DFT results

## ordered CdI1.5Br0.5 in Pmm2
r2SCAN+rVV10 results
4d orbital population per Cd atom (occupied states): 10
occupied Cd 4d band centre relative to the VBM: -7.84 eV
5p orbital population per I atom (occupied states): 5.5
occupied I 5p band centre relative to the VBM: -1.49 eV
4p orbital population per Br atom (occupied states): 5.6
occupied Br 4p band centre relative to the VBM: -2.11 eV

## Sc5Ni2Te in I4/mcm
r2SCAN results
width of the photon-energy range with hyperbolic dispersion: 0.00 eV
avg. Im ε_inter for λ from 800 to 2500 nm: 41

## Cs2KCeCl6 in Fm-3m
HSE06 results
size of the largest magnetic moment inside any cerium atomic sphere: 0.98 Bohr magnetons

## Cs3Ce2TbS6 in C2/m
r2SCAN+rVV10 results
m_e*: 0.60 m_0

## scandium palladium arsenide Sc2Pd8As in P4/mmm
r2SCAN results
remark: metallic, and in good metals electrons carry most of the heat
K/G: 2.50
longitudinal sound velocity v_L: 5.05 km s⁻¹
transverse sound velocity: 2.58 km s⁻¹
average sound speed v_avg: 2.89 km s⁻¹
Debye temp.: 342 K
minimal lattice thermal conductivity (k_min): 0.90 W/m-K

## Ta-In compound Ta7In in Cmmm
r2SCAN results
volume per atom: 18.4 Å3/atom

## Ca-Zn-Ga compound Ca4Zn2Ga in R-3m
r2SCAN results
heat of formation: -0.24 eV/atom

## Br6IU in C2/m
HSE06 results
calculated band-gap energy: 2.27 eV

## C2GeV4Zn in P-6m2
r2SCAN results
volume per atom: 11.8 Å3/atom

## Cl5F2Hg2Rb3 in I4/mmm
r2SCAN+rVV10 results
average volume of rubidium atoms by Bader partitioning: 29.3 Å^3
average volume of mercury atoms by Bader partitioning: 18.7 Å^3
average volume of chlorine atoms by Bader partitioning: 30.4 Å^3
average volume of fluorine atoms by Bader partitioning: 20.9 Å^3

## BaSiP2 in C2/c
r2SCAN+rVV10 results
average Bader charge of Ba: 1.38 e
average Bader charge of Si: 2.06 e
average Bader charge of P: -1.72 e

## Br5Cl2Pb2Rb3 in I4/mmm
r2SCAN+rVV10 shifted to the HSE06 gap results
n_o(589 nm): 2.11
refractive index n_c at 589 nm: 1.92

## ruthenium(III) bromide in Pmmn
r2SCAN + SOC results
valence-band spin splitting Δ_v: 0.00 meV
linear spin-splitting coefficient for holes: 0.00 eV Å
spin splitting of the conduction band: 0.00 meV
spin-splitting coefficient α_CB: 0.00 eV Å

## Au-Sn-Bi compound AuSn2Bi in Cmcm
r2SCAN+rVV10 results
ħω_p: 5.63 eV
v_F,rms: 9.89 ×10⁵ m/s
resistivity–mean free path product (ρλ): 16.6 ×10⁻¹⁶ Ω m²
ω_p,min: 2.69 eV
largest intraband plasma frequency: 7.62 eV
electrical resistivity times electron mean free path (ρ·λ) for transport along the best axis: 10.3 ×10⁻¹⁶ Ω m²

## strontium scandium rhodium arsenide Sr2ScRh4As3 in P-4m2
r2SCAN results
d_NN(Rh–As): 2.47 angstrom
d_NN(Sc–Rh): 2.62 angstrom
d_NN(Sr–As): 3.19 angstrom

## ordered Ba1.5Sr0.5Pd in C2/m
r2SCAN+rVV10 results
heat of formation: -0.41 eV/atom

## Fe4Sb12Yb skutterudite
r2SCAN results
modulus of elasticity in shear: 54.5 GPa
E: 131 GPa
Poisson coefficient: 0.20
density ρ: 7.96 g/cm³
hydrostatic bulk modulus: 74.2 GPa
universal elastic anisotropy (A_U): 0.35

## Sc2TiZn3 in P4/mmm
r2SCAN results
volume per atom: 17.4 Å3/atom

## Sr2LaInSe5 in Cmc21
r2SCAN+rVV10 results
bulk modulus K: 41 GPa

## CoO6SbSr2 in C2/m
r2SCAN+U shifted to the HSE06 gap results
direct absorption onset at α = 1 μm⁻¹: 3.03 eV
calculated optical absorption onset relative to E_g: 0.22 eV
direct absorption onset at α = 10 μm⁻¹: 3.29 eV
α_dir(589 nm): 0.00 per μm
theoretical maximum power conversion efficiency of a 0.5 μm thick solar cell from direct absorption: 4.4 %

## dysprosium cobalt gallium selenide Dy3CoGaSe7 in P6_3
r2SCAN shifted to the HSE06 gap results
n(0): 2.66
electronic contribution to the dielectric constant: 7.06
refractive index at a wavelength of 589 nm: 2.88
long-wavelength birefringence: 0.076
589 nm birefringence: 0.191
direct absorption onset at α = 1 μm⁻¹: 2.30 eV

## silver tin selenide Ag5SnSe6 in C2/m
r2SCAN results
N(E_F) including spin-orbit coupling: 0.44 per eV per atom

## VMn5Al4 in P4/mmm
r2SCAN results
CIE 1976 lightness: 75
color coordinate a*: 0.00
b*: 0.00
C* (CIELAB color): 0.00

## strontium calcium manganese oxide Sr6CaMn4O13 in P2_1
r2SCAN+U results
average Bader charge of Sr: 1.59 e
average Bader charge of Ca: 1.57 e
average Bader charge of Mn: 1.63 e
average Bader charge of O: -1.36 e

## CHo2N2O2 in P-3m1
r2SCAN results
average volume of holmium atoms by Bader partitioning: 13.4 Å^3
average volume of carbon atoms by Bader partitioning: 7.4 Å^3
average volume of oxygen atoms by Bader partitioning: 13.1 Å^3
average volume of nitrogen atoms by Bader partitioning: 17.5 Å^3

## palladium platinum indium boride Pd2Pt4In2B in I4/mmm
r2SCAN results
CIE 1976 lightness: 82
color coordinate a*: 1
b*: 4
C* (CIELAB color): 4

## barium indium nitride Ba6In5N in R-3c
r2SCAN results
bulk modulus K: 28 GPa

## cesium rubidium rhenium oxide Cs2Rb3ReO6 in C2/m
r2SCAN + SOC results
valence-band spin splitting Δ_v: 0.00 meV
linear spin-splitting coefficient for holes: 0.00 eV Å
spin splitting of the conduction band: 0.00 meV
spin-splitting coefficient α_CB: 0.00 eV Å

## ordered AgTe0.5Se0.5 in Cm
r2SCAN+rVV10 results
real part of the relative permittivity at 633 nm: 9.0
dielectric loss factor ε″ at 633 nm wavelength: 7.2

## rubidium silver selenide Rb3AgSe4 in Immm
r2SCAN+rVV10 results
heat of formation: -0.82 eV/atom

## titanium tantalum zinc carbide Ti2TaZnC in P4/mmm
r2SCAN results
intensity reflection coefficient at 450 nm: 59 %
intensity reflection coefficient at 550 nm: 52 %
intensity reflection coefficient at 633 nm: 51 %
intensity reflection coefficient at 650 nm: 50 %

## zirconium aluminum germanide ZrAlGe in Cmcm
r2SCAN results
avg. Im ε_inter for λ from 800 to 2500 nm: 21